Calculated properties

monoclinic ZrO2, Nb–vacancy complex (NbZr–VO), charge state 0, total spin 1/2, O site with CN = 4 (avg. O–Zr 2.21 Å), point group ≈ C1 by PBEsol on HSE06 geometries -> net spin on all the Nb atoms 0.63 electrons, net spin on all the O atoms 0.23 electrons, net spin on all the Zr atoms 0.14 electrons